First-principles data

We ran PBE on Y2TaSbO8 (P2, No. 3) and found that its avg. distance from Ta to its 6 NNs is 2.032 Å and its avg. distance from Sb to its 6 NNs is 2.027 Å.